Computed values

PtGa2I4Br4 [C2/m] by r2SCAN+rVV10 => average QTAIM atomic volume of Pt 23.6 Å^3, average QTAIM atomic volume of Ga 14.0 Å^3, average QTAIM atomic volume of I 42.3 Å^3, average QTAIM atomic volume of Br 39.7 Å^3